DFT results

| formula | symmetry | case | functional | surface energy σ [J/m²] |
|---|---|---|---|---|
| BaH$_2$O$_2$(101) surface | Pnma, #62 | - | r2SCAN+rVV10 | 0.40 |
| Bi$_2$LiTe$_4$(0001) surface | R$\bar{3}$m, #166 | - | r2SCAN meta-GGA | 0.07 |
| BLaRh$_3$(111) surface | Pm$\bar{3}$m, #221 | - | r2SCAN+rVV10 | 2.14 |
| LiC2 | P6/mmm | (10-10) surface | DFT (PBE) | 0.06 |